Task: estimate the r2SCAN on r2SCAN+rVV10 geometries result for a Si atom (in C2H6ClSi; bonded to 2 C and Cl, and to O of the surface) of reacted SiMe2Cl2 (split into C2H6ClSi (on Ir and O) and Cl (on Ir)) on Ir(111) slab with a p(2×2) array of O adatoms in threefold fcc positions (¼ monolayer) (adsorbed at a surface density of 0.98 × 10¹⁴ per cm²) (remark: other products may be lower).
Answer: net Bader charge of the silicon atom in the ground state 2.89 e, final-state Bader charge of Si, including the core-hole charge 2.34 e and screening electrons gained by the adsorbate with the core hole (Bader count, which overstates charge transfer) 0.60

Q: What does r2SCAN meta-GGA give for the sulfur-vacancy pair (S_N–V_N) in GaN (net magnetization 1 μB (q = +1), 0 μB (q = 0))?
A: The mass-weighted atomic displacement between the relaxed +1 and 0 charge states is 2.61 amu^½ Å and the maximum displacement of any atom between the q = +1 and q = 0 geometries is 0.17 angstrom.

Task: estimate the RPBE//rev-vdW-DF2 result for the reaction Rh(hfac)(CO)2* + O* → Rh(CF3C(O)CC(CF3)O)(CO)2* + OH* on Rh(211) precovered with 5.6 O per nm² (1.78 nm² cell, hfac: hexafluoroacetylacetonate) (remark: it binds differently on the clean surface; the clean surface's cell may differ in width).
Answer: transition-state destabilisation relative to the clean surface, both energies referenced to the gas (positive = less stable) 2.67 eV

Task: estimate the RPBE//r2SCAN+rVV10 result for the reaction Hf(acac)* + F* + Hacac(g) → Hf(acac)2* + HF(g) at a top Hf atom (originally bonded to 6 F; already out on the surface, 6.3 Å from its lattice site) on fluorinated monoclinic HfO2(-111) surface at a F coverage of 18.3 nm⁻² (on a reconstructed surface, cell area 1.31 nm²) (remark: not checked against measurements; the surface has many rebuilt forms, and lower ones may exist; the surface is metastable, as it has a lower form).
Answer: energy of reaction for ligand uptake 0.27 eV

Q: What does r2SCAN meta-GGA give for an O atom (bonded to 1 In and 1 Ga; to 1 In and 2 Ga without the defect; 3.61 Å from the defect) at an O vacancy (charge +2; the missing O was bonded to 1 In and 2 Ga; nearest metals Ga at 2.1 Å, Ga at 2.2 Å, In at 2.9 Å, In at 3.3 Å and Ga at 3.4 Å) in amorphous In-Ga oxide (In:Ga = 1:2) (remark: not checked against measurements; a learned potential made the glass; without the cell's charged background, about 0.2 eV higher per unit of positive charge; with the core hole its sign may differ)?
A: The initial-state O 1s binding energy relative to the average for oxygen in the defect-free film is 0.27 eV and the change in the atom's initial-state O 1s binding energy on introducing the defect is 0.07 eV.

Q: What does rev-vdW-DF2 with HSE06 band edges give for substitutional silver on the magnesium site in ordered Mg0.25Zn0.75Se (#215) (chemically ordered alloy, elemental reservoirs (Δμi = 0 for all species)) (remark: not checked against measurements)?
A: The E_form (EF at midgap) is 2.90 eV and the thermodynamically stable charge state at EF = E_VBM + Eg/2 is -1 e.

Task: estimate the rev-vdW-DF2 result for a bilayer of WSiGeN4 (N-Ge-N-W-N-Si-N from the bottom) on WSiGeN4 (N-Si-N-W-N-Ge-N from the bottom) sliding from AbBcBbA BcCaCcB to AbBcBbA CaAbAaC stacking (sites lettered from the bottom, anions in capitals) (remark: not checked against measurements; this method probably binds layers somewhat too strongly).
Answer: binding energy per area between adjacent layers 21.43 meV/Å², sliding barrier ΔE 12.23 meV per unit cell and area-normalized sliding barrier 1.613 meV/Å²

Q: What does r2SCAN+rVV10 give for the reaction H2O(g) + CH3* → OH* + CH4(g) (exchange with a surface group; the molecule's H atom bonds to the surface group's C atom, and the rest of the molecule stays on the surface) at a surface In atom on otherwise clean InN(11-20) (a neighbouring N bears H, 1.40 nm² cell) (remark: not checked against measurements)?
A: The reactant adsorption energy (negative if bound) is -1.44 eV and the energy of reaction between isolated reactants and isolated products is -0.25 eV.

Q: What does r2SCAN+rVV10 on r2SCAN geometries give for one impact of a neutral 15 eV Ar atom on F/W(110) with 14.2 F per nm² added to the bare surface (incident along the normal, aimed at a point 0.1 Å from the middle of the widest gap between the top atoms, on a line that passes 1.92 Å from F 1.6 Å above the top and 1.74 Å from F 1.2 Å above the top, slab at 0 K, at the moment of the greatest force on the projectile) (remark: not checked against measurements; one trajectory, not a mean)?
A: The potential energy with respect to the substrate at rest and the projectile at infinite separation is 9.92 eV.

Q: What does B3LYP-D4/C-PCM give for the first intermediate in the aqueous cleavage of the Si-N bond of Si(SiH3)2(NH2)-NHSiH3 (a cluster model of silicon-rich nitride) by water (helped by H3PO4) (3 further explicit waters, etchant at 1 mol/L, associative path; at this point: adduct)?
A: The distance between the central Si and the leaving N is 1.758 angstrom, the length of the new Si-O bond is 1.847 angstrom and the new bond–leaving group bond angle is 95 degrees.

Task: estimate the r2SCAN meta-GGA result for an O atom (bonded to 3 In and 1 Ga; 3.37 Å from the defect) at interstitial H (charge -1; as a hydroxyl; nearest metals In at 2.6 Å, In at 2.6 Å, Ga at 2.7 Å, In at 2.7 Å and Ga at 3.0 Å) in In-Ga-Zn oxide (amorphous, 3:2:1 metal atomic ratio) (remark: such values missed their lab check; a learned potential made the glass; it may ionize in a larger cell; metals trap two of the electrons, and in HSE06 such forms are almost never as stable as charge +1).
Answer: ¹⁷O NMR quadrupolar coupling parameter C_Q -1.19 MHz and electric field gradient asymmetry parameter 0.40

Q: What does r2SCAN ΔSCF on r2SCAN+rVV10 geometries give for an N atom (in C4H12N2Zr; bonded to 2 C and Zr) of the adsorbed product of the step O-H* + O-Zr(NMe2)3* → (O)2Zr(NMe2)2* + HNMe2 (earlier: Zr(NMe2)4 binds at O-H and loses NMe2 as HNMe2) on hydroxylated (-111) face of monoclinic-phase HfO2 bearing 2.3 terminal and 2.3 bridging OH groups per square nanometer (adsorbed at a surface density of 0.76 × 10¹⁴ per cm²) (remark: its lab check passed, but had no case like this; the product may have lower forms)?
A: The binding energy Eb of the nitrogen 1s level with respect to the vacuum level of the surface without adsorbates (calibrated to one measured line) is 402.61 eV.